{"formula": "WN", "sg": "C2/m", "xc": "DFT (PBE)", "shortest W–X distance (X any atom) [Å]": 2.072}